First-principles data

formula  space group  functional  remark  conduction-band effective mass [m_0]
Al$_{8}$N$_{2}$AsP$_{3}$Sb$_{2}$  C2  r²SCAN  doubtful  0.25